Cu4 Si4 Y3 (No. 12), Li substitutional on Cu (Li_Cu), 1-in-12 replacement / GGA-PBEsol / substitution energy: 0.18 eV
LaZn3In (C2/m), Mg substituting for Zn (4-fold site), 1 in 18 / HSE06 / substitution energy: 0.15 eV
N2 Sb1 U2 (No. 164), Se substitutional on Sb (Se_Sb), 1-in-6 replacement / MACE-MPA-0 (machine-learned potential) / substitution energy: -1.61 eV
ordered GaP0.375As0.375Sb0.25 (No. 38), Cd substitutional on Ga (Cd_Ga) (next to 4 As), 1-in-16 replacement / HSE06 (remark: doubtful: it includes the strain energy of another functional's geometry) / substitution energy: 1.10 eV
Pt1 S1 Te1 (No. 6), Cl substitutional on S (Cl_S) (site 3 of 4), 1-in-16 replacement / r2SCAN+D3(BJ)+SOC (remark: doubtful: it includes the strain energy of another functional's geometry) / substitution energy: 0.04 eV
Ta5VSn2 (P-4m2), Nb substituting for V, 1 in 4 / TM (remark: doubtful: it includes the strain energy of another functional's geometry) / substitution energy: -0.34 eV
wurtzite InAs (No. 186), Au substitutional on In (Au_In), 1-in-18 replacement / LDA (remark: doubtful: it includes the strain energy of another functional's geometry) / substitution energy: 1.53 eV
ordered In0.125Ga0.875P0.75Sb0.25 (No. 6), Te substitutional on Sb (Te_Sb) (next to 3 Ga and 1 In), 1-in-4 replacement / HSE06 (remark: doubtful: it includes the strain energy of another functional's geometry) / substitution energy: 0.57 eV
hexagonal LiO (P63/mmc), Fe substituting for Li (site 1 of 2), 1 in 36 / LDA (remark: doubtful: it includes the strain energy of another functional's geometry) / substitution energy: 3.25 eV
CoTe (P4/nmm), Fe substituting for Co, 1 in 16 / r2SCAN+rVV10 (remark: doubtful) / substitution energy: -0.90 eV
B1 CdS, Sr substitutional on Cd (Sr_Cd), 1-in-16 replacement / LDA (remark: doubtful: it includes the strain energy of another functional's geometry) / substitution energy: -3.19 eV
L10 VIr, Cd substitutional on Ir (Cd_Ir), 1-in-16 replacement / PET-OMat-S (machine-learned potential) / substitution energy: 1.78 eV
Co2AlSi2 (P-3m1), Zr substituting for Al, 1 in 9 / r2SCAN+rVV10 / substitution energy: 1.06 eV
Nb14VSn (P4/mmm), Mo substituting for Nb (site 3 of 5), 1 in 28 / SCAN+rVV10 (remark: doubtful: it includes the strain energy of another functional's geometry) / substitution energy: -0.12 eV
Bi2 Cu1 K1 S4 (No. 4), Ag substitutional on K (Ag_K), 1-in-4 replacement / HSE06 / substitution energy: 2.71 eV
Ni9 Sb2 Ta1 (No. 123), Nb substitutional on Ta (Nb_Ta), 1-in-4 replacement / PET-OMat-S (machine-learned potential) / substitution energy: 0.38 eV
Ba4Ge2O (P21/m), Pb substituting for Ge (site 1 of 2), 1 in 8 / GGA-PBEsol / substitution energy: 0.01 eV
ordered K0.5Na0.5NbO3 (No. 6), Li substitutional on K (Li_K), 1-in-4 replacement / GGA-PBEsol / substitution energy: 0.26 eV
hcp Fe (No. 194), Ti substitutional (Ti_Fe), 1-in-36 replacement / GGA-PBEsol (remark: doubtful) / substitution energy: -0.01 eV
Ag5 Au5 Sn2 (No. 12), In substitutional on Sn (In_Sn), 1-in-6 replacement / GGA-PBEsol / substitution energy: -0.17 eV
Au2 Ga2 Sr1 (No. 67), Ge substitutional on Ga (Ge_Ga) (5-fold site), 1-in-12 replacement / HSE06 / substitution energy: 0.15 eV
Ge1 Ni1 Sr2 (No. 160), Zn substitutional on Ge (Zn_Ge), 1-in-7 replacement / r²SCAN / substitution energy: 1.15 eV
Ca2 O4 Sn1 (No. 55), Na substitutional on Sn (Na_Sn), 1-in-4 replacement / PET-OMat-S+D3(BJ) (machine-learned potential) / substitution energy: 6.51 eV
Sb4Te3 (C2/m), Mo substituting for Sb (site 4 of 4), 1 in 24 / MS-B86bl (remark: doubtful: it includes the strain energy of another functional's geometry) / substitution energy: 0.78 eV
AgInSe2 (R-3m), As substituting for In, 1 in 7 / WC (remark: doubtful: it includes the strain energy of another functional's geometry) / substitution energy: 0.79 eV
CrB-type NbB (Cmcm), S substituting for B, 1 in 14 / HSE06 / substitution energy: 2.23 eV
S4 Sc3 (No. 2), Se substitutional on S (Se_S) (4-fold site), 1-in-16 replacement / HSE06 / substitution energy: 0.44 eV
Au2 Pb1 Y2 (No. 136), Ag substitutional on Pb (Ag_Pb), 1-in-8 replacement / GGA-PBEsol / substitution energy: 0.59 eV
Hf1 In2 Mg1 O6 (No. 146), Ga substitutional on In (Ga_In) (site 1 of 2), 1-in-8 replacement / AM05 (remark: doubtful: it includes the strain energy of another functional's geometry) / substitution energy: -0.49 eV
Pd1 Ti1 Zn2 (No. 216), Cu substitutional on Pd (Cu_Pd), 1-in-8 replacement / MACE-MPA-0 (machine-learned potential) / substitution energy: 0.87 eV
Sb6 Sc1 Y5 (No. 12), Te substitutional on Sb (Te_Sb) (site 2 of 2), 1-in-18 replacement / GGA-PBEsol / substitution energy: -0.77 eV
Sc3AuIn2 (P4/mmm), Ga substituting for In, 1 in 8 / HSE06 (remark: doubtful: it includes the strain energy of another functional's geometry) / substitution energy: -0.23 eV